First-principles data

We ran HSEsol on TlAl3Se5 (space group R3m) and found that its calculated minimum direct energy gap is 2.49 eV, its mass density is 4.88 g/cm^3 and its energy relative to competing phases is 104 meV/atom.
When Rb2NaReO5 (space group I4mm) is calculated with r2SCAN, the cell volume per atom is 17 A^3/atom.
When NaMgN (space group P-421m) is calculated with DD-r2SCANH, the smallest vertical gap relative to the band gap E_g, both from DD-r2SCANH is 0.02 eV.
When trigonal Sr2H3Br (space group P-3m1) is calculated with G0W0@r2SCAN, before the exciton, the calculated E_g (G0W0, no excitonic correction) is 4.08 eV.
When tetragonal BaLaAlO4 (space group I4mm) is calculated with HSE06, the calculated minimum direct energy gap is 4.30 eV.
When CsTh2Se6 (space group Immm) is calculated with r2SCAN+rVV10, the mass density is 6.45 g/cm^3, the energy relative to competing phases is -35 meV/atom, the E_coh per atom is 5.01 eV per atom and the total DOS at the Fermi energy is 0.08 per eV per atom.
When RbNiFeF6 (space group F-43m) is calculated with r2SCAN, the formation energy is -2.6 eV per atom.
We ran r2SCAN+U on ZnFeCrO4 (space group Imma) and found that its E_AFM − E_FM at the same geometry is -39.4 meV per magnetic atom, its change in the magnetic energy difference (antiparallel minus parallel) per 1% volume increase is 1.74 meV per magnetic atom, its excess volume ΔV/V of the FM configuration over the antiparallel configuration is 0.39 %, its ratio of magnetic moment magnitudes, parallel to antiparallel spin order is 1.01, its percentage loss of antiferromagnetic stabilisation energy (vs FM) under 1% tensile volumetric strain is 4.4 % and its stabilisation energy of antiparallel over parallel spin order on the same fixed structure is 39 meV per magnetic atom.
When monoclinic LiTlMoO4 (space group Cm) is calculated with r2SCAN, the cell volume per atom is 18 A^3/atom.
We ran r2SCAN on orthorhombic sodium lutetium tungstate (space group Cmm2) (spin polarization neglected) and found that its formation energy is -2.6 eV per atom.
We ran r2SCAN+rVV10 on Rb2K7Cl11 (space group P2/m) and found that its calculated band gap is 3.0 eV.
When rhombohedral CmTa4C5 (space group R-3m) is calculated with r2SCAN, the maximum atomic magnetic moment μ_max is 6.33 Bohr magnetons, the saturation magnetic polarisation J_s is 0.65 T, the absolute spin polarisation at the Fermi level is 7 % and the energetic preference for ferromagnetism over the lowest-lying alternative ordering is 16 meV per magnetic atom.
We ran r2SCAN+rVV10 on trigonal nickel pyrovanadate (space group P-31m) and found that its maximum atomic magnetic moment μ_max is 1.57 Bohr magnetons, its saturation magnetic polarisation J_s is 0.00 T and its energetic preference for ferromagnetism over the lowest-lying alternative ordering is -60 meV per magnetic atom.
We ran r2SCAN on orthorhombic caesium periodate (space group Pnma) and found that its calculated minimum direct energy gap is 3.35 eV.
We ran r2SCAN on orthorhombic dimolybdenum carbide and found that its formation energy is -0.1 eV per atom. In the lab, Mo2C (Pbcn) shows a formation enthalpy of -52.3 kJ/mol (orthorhombic, 298 K).
We ran r2SCAN on cubic Ti3Sn (space group Pm-3n) (spin polarization neglected) and found that its cell volume per atom is 18 A^3/atom.